At the DFT-r2SCAN level, MgAg$_{5}$Al$_{2}$ [I4/mmm] shows a ħω_p (intraband, unscreened) of 7.68 eV, a minimum unscreened plasma energy over polarizations of 7.52 eV, a LSPR quality factor −ε′/ε″ (λ = 633 nm) of 0.38, a total solar absorptance of an opaque surface of 27 %, a visible light transmission (VLT) through a 10 nm film of 22 % and a hyperbolic bandwidth of 0.00 eV.
According to DFT-r2SCAN, ScAlGe$_{2}$ [I4/mmm] has a ħω_p (intraband, unscreened) of 4.51 eV, a minimum unscreened plasma energy over polarizations of 3.86 eV, a lowest plasmon energy ħω_pl of 16.63 eV, a total solar absorptance of an opaque surface of 35 %, a visible light transmission (VLT) through a 10 nm film of 12 % and a hyperbolic bandwidth of 0.00 eV.
At the DFT-r2SCAN level, Pd$_{5}$AgZn$_{6}$ [Cmmm] shows a ħω_p (intraband, unscreened) of 7.27 eV, a minimum unscreened plasma energy over polarizations of 6.23 eV, a LSPR quality factor −ε′/ε″ (λ = 633 nm) of 1.1, a total solar absorptance of an opaque surface of 30 %, a visible light transmission (VLT) through a 10 nm film of 44 % and a hyperbolic bandwidth of 0.00 eV.
According to DFT-r2SCAN, Zr3Co2RuGa3 [P-62m] has a ħω_p (intraband, unscreened) of 2.57 eV, a minimum unscreened plasma energy over polarizations of 2.29 eV, a lowest plasmon energy ħω_pl of 17.21 eV, a total solar absorptance of an opaque surface of 48 %, a visible light transmission (VLT) through a 10 nm film of 18 % and a hyperbolic bandwidth of 0.00 eV.
At the DFT-r2SCAN level, Sr$_{2}$RhIr$_{3}$Ga$_{4}$ [P-4m2] shows a ħω_p (intraband, unscreened) of 3.64 eV, a minimum unscreened plasma energy over polarizations of 2.39 eV, a lowest plasmon energy ħω_pl of 13.33 eV, a LSPR quality factor −ε′/ε″ (λ = 633 nm) of 0.18, a total solar absorptance of an opaque surface of 40 % and a visible light transmission (VLT) through a 10 nm film of 22 %.
According to DFT-r2SCAN, TaNb$_{2}$Zn [P4mm] has a ħω_p (intraband, unscreened) of 5.00 eV, a minimum unscreened plasma energy over polarizations of 4.68 eV, a lowest plasmon energy ħω_pl of 19.72 eV, a LSPR quality factor −ε′/ε″ (λ = 633 nm) of 0.17, a total solar absorptance of an opaque surface of 37 % and a visible light transmission (VLT) through a 10 nm film of 18 %.
According to r2SCAN+rVV10, Hg$_{2}$TaF$_{6}$ [Cmmm] has a ħω_p (intraband, unscreened) of 3.40 eV, a minimum unscreened plasma energy over polarizations of 0.27 eV, a lowest plasmon energy ħω_pl of 3.32 eV, an interband absorption edge of 7.12 eV, a width of the transparent window on the high-energy side of the plasmon of 3.80 eV and a total solar absorptance of an opaque surface of 64 %.
According to DFT-r2SCAN, Hf$_{2}$ZrO [Pnna] has a ħω_p (intraband, unscreened) of 2.91 eV, a minimum unscreened plasma energy over polarizations of 1.80 eV, a lowest plasmon energy ħω_pl of 15.74 eV, a total solar absorptance of an opaque surface of 48 %, a visible light transmission (VLT) through a 10 nm film of 25 % and a hyperbolic bandwidth of 0.00 eV.
At the DFT-r2SCAN level, Ti$_{2}$WGa$_{2}$ [P4/mbm] shows a ħω_p (intraband, unscreened) of 4.02 eV, a minimum unscreened plasma energy over polarizations of 3.59 eV, a lowest plasmon energy ħω_pl of 18.92 eV, a total solar absorptance of an opaque surface of 47 %, a visible light transmission (VLT) through a 10 nm film of 25 % and a hyperbolic bandwidth of 0.00 eV.
At the DFT-r2SCAN level, Sr$_{2}$CuAg$_{3}$ [Fmmm] shows a ħω_p (intraband, unscreened) of 4.91 eV, a minimum unscreened plasma energy over polarizations of 4.18 eV, a lowest plasmon energy ħω_pl of 7.18 eV, a LSPR quality factor −ε′/ε″ (λ = 633 nm) of 0.57, a total solar absorptance of an opaque surface of 36 % and a visible light transmission (VLT) through a 10 nm film of 38 %.
At the DFT-r2SCAN level, MgPd$_{4}$Sn$_{5}$ [C2/m] shows a ħω_p (intraband, unscreened) of 4.69 eV, a minimum unscreened plasma energy over polarizations of 4.54 eV, a lowest plasmon energy ħω_pl of 13.09 eV, a LSPR quality factor −ε′/ε″ (λ = 633 nm) of 0.43, a total solar absorptance of an opaque surface of 34 % and a visible light transmission (VLT) through a 10 nm film of 22 %.
At the DFT-r2SCAN level, Heusler DyPd₂Sn shows a ħω_p (intraband, unscreened) of 4.52 eV, a lowest plasmon energy ħω_pl of 12.96 eV, a LSPR quality factor −ε′/ε″ (λ = 633 nm) of 0.42, a total solar absorptance of an opaque surface of 43 %, a visible light transmission (VLT) through a 10 nm film of 40 % and an average interband ε₂ between 800 and 2500 nm of 30.
At the r2SCAN+rVV10 level, Ba$_{4}$AuGa [P4/mmm] shows a ħω_p (intraband, unscreened) of 2.67 eV, a minimum unscreened plasma energy over polarizations of 1.30 eV, a lowest plasmon energy ħω_pl of 8.41 eV, a LSPR quality factor −ε′/ε″ (λ = 633 nm) of 0.33, a total solar absorptance of an opaque surface of 46 % and a visible light transmission (VLT) through a 10 nm film of 45 %.
According to DFT-r2SCAN, Pd$_{4}$AuSn [C2/m] has a ħω_p (intraband, unscreened) of 5.83 eV, a minimum unscreened plasma energy over polarizations of 5.05 eV, a LSPR quality factor −ε′/ε″ (λ = 633 nm) of 0.48, a total solar absorptance of an opaque surface of 35 %, a visible light transmission (VLT) through a 10 nm film of 29 % and a hyperbolic bandwidth of 0.00 eV.
According to DFT-r2SCAN, Y6Ru5Cu [Immm] has a ħω_p (intraband, unscreened) of 4.87 eV, a lowest plasmon energy ħω_pl of 11.47 eV, a LSPR quality factor −ε′/ε″ (λ = 633 nm) of 0.33, a total solar absorptance of an opaque surface of 41 %, a visible light transmission (VLT) through a 10 nm film of 36 % and a hyperbolic bandwidth of 0.00 eV.
At the DFT-r2SCAN level, VRh6Sb [P4/mmm] shows a ħω_p (intraband, unscreened) of 4.24 eV, a minimum unscreened plasma energy over polarizations of 3.89 eV, a lowest plasmon energy ħω_pl of 21.47 eV, a LSPR quality factor −ε′/ε″ (λ = 633 nm) of 0.26, a total solar absorptance of an opaque surface of 31 % and a visible light transmission (VLT) through a 10 nm film of 8 %.